gas-phase reaction Bi(OiPr)3 + NH3 → Bi(NH2)(OiPr)2 + iPrOH / r2SCAN-D4//PBE0-D3(BJ) (remark: not checked against measurements; the saddle lies below the separated products; the barrier from the reactants' complex may be much higher) / one-step enthalpic barrier at 298 K, measured from the isolated reactants 32.2 kJ mol⁻¹
Mo (space group Im-3m), free-standing 0.73 nm thick (111) film, 8 atomic layers, with 5.8 H atoms/nm² adsorbed in an ordered layer on the top face, 300 K, current along [1-21] / r²SCAN (remark: not checked against measurements) / ballistic conductance per unit width at E − E_F = -0.2 eV 5.79 G₀/nm / ballistic conductance per unit width at E − E_F = -0.1 eV 5.64 G₀/nm / ballistic conductance per unit width at E − E_F = +0.1 eV 5.19 G₀/nm / ballistic conductance per unit width at E − E_F = +0.2 eV 4.30 G₀/nm
pair of neutral Kr and Hf atoms in vacuum, lowest electronic state found, relative to the separate atoms / scalar-relativistic CCSD(T) (remark: not checked against measurements; lacks spin-orbit coupling, which matters here) / potential energy of interaction with the atoms 3 Å apart 0.280 eV / potential energy of interaction with the atoms 3.25 Å apart 0.150 eV / potential energy of interaction with the atoms 3.5 Å apart 0.071 eV
180° DW on (11-20) in wurtzite-type Zn0.500Mg0.500O, the armchair inversion boundary, one random arrangement of 240 sites / PBEsol on r2SCAN+rVV10 geometries (remark: not checked against measurements) / domain wall energy 172 mJ/m² / mean energy barrier for one-step propagation of a planar domain wall 114 mJ/m²
a-Si3N4 with 4.3 NH2/nm² and 4.3 NH/nm², etch step (*N)SiF3 + HF(g) + H2O(g) → *NH + H2O(g) + SiF4(g) (HF breaking the last Si-N back bond, with H2O as the proton's relay; once the site has reacted with 2 HF; the site also has a dative bond to *NH2), at the Si that starts bonded to F at 1.61, F at 1.61, F at 1.63, N at 1.72 and N at 2.15 Å, whose 1.72 Å bond breaks, 1.16 nm² cell / r2SCAN+rVV10 (remark: its edge-sharing tetrahedra may be unusually reactive; one patch of a glass that a learned potential made; one site of one small amorphous model; the surface is metastable, as it has a lower form) / ΔE_ZPE (separated reactants → separated products) 0.06 eV
amorphous InGaZnO_x (In/Ga/Zn molar ratio 3/2/1), In atom (bonded to 6 O; 3.99 Å from the defect) at an O vacancy holding two H (charge 0; as two H on metals; the missing O was bonded to 2 In and 1 Zn; nearest metals In at 2.0 Å, Zn at 2.3 Å, In at 2.4 Å, Ga at 2.8 Å and Ga at 3.4 Å) / r²SCAN (remark: not checked against measurements; a learned potential made the glass; with the core hole its sign may differ) / In 1s binding energy shift without final-state effects, relative to the In average in the defect-free film -0.63 eV / In 1s BE shift (initial state only, same atom, defective minus pristine) 0.17 eV
LuAgSn (space group P63mc), r2SCAN structure / PBEsol + Boltzmann transport with a constant mean free path (remark: the same calculation in r2SCAN missed its lab check; the mean Hall coefficient's sign depends on the scattering that is assumed; so anisotropic that a polycrystal's value can lie far from the mean) / ordinary low-field Hall coefficient R_H for B ∥ a at 295 K (negative for electrons) -15.3 ×10⁻¹⁰ m³/C / low-field ordinary R_H (295 K, H ∥ c) -0.068 ×10⁻¹⁰ m³/C / ordinary R_H at 295 K (low-field limit, directional average, negative if electron-like) -10.3 ×10⁻¹⁰ m³/C
anatase TiO2 (space group I41/amd), Co migration by the interstitial mechanism, path: the lowest for long-range travel, charge +3 / PBEsol (remark: a rival form or path lies close; not checked against measurements) / volume of migration, defined as +∂E_m/∂p 1.5 Å3
H2SO4-mediated Si–N bond cleavage in the Si(OH)3-NH2 cluster model of SiN_x in water, 3 further explicit waters, etchant at 1 mol/L, its parts already together, associative path / ωB97M-V/SMD//B3LYP-D4 (remark: this method missed its lab check; in ωB97M-V/SMD it lies below a neighboring minimum, so is no barrier from that side) / Gibbs energy of activation for TS1 measured from the separated reactants (Si-O formation and H transfer, 25 °C) -21.0 kJ mol⁻¹
unsupported 8-cation-layer (011) slab cleaved from ferroelectric o-HfO2 (Pca21), polar axis c, in-plane lattice relaxed, with areas as cut, bare, faces named by its polarization as cut / r2SCAN on r2SCAN+rVV10 geometries (remark: not checked against measurements; the film left that phase as it relaxed, and what it became depends on the search) / surface excess energy per unit area relative to the parent crystal, averaged over both sides 1.145 J/m2 / relative energy ΔE referenced to monoclinic P21/c bulk 393.4 meV per cation / vacuum level on the side the polarization points toward minus that on the opposite side 0.00 eV
gaseous RuMeF⁺, quartet, cation of: fluoro(methyl)ruthenium / ωB97X-D3(BJ) / R_Ru–C 1.981 angstrom / R_Ru–F 1.797 angstrom / θ(C–Ru–F) 106 degrees
amorphous InGaZnO_x (In/Ga/Zn molar ratio 3/1/1), In atom (bonded to 6 O; 3.94 Å from the defect) at interstitial H (charge +1; as a hydroxyl; nearest metals Zn at 2.4 Å, Zn at 2.4 Å, In at 2.6 Å, Zn at 2.8 Å and Zn at 2.9 Å) / LAK on r2SCAN geometries (remark: such values missed their lab check, which had only other elements; a learned potential made the glass) / C_Q (e²qQ/h) of ¹¹⁵In 179 MHz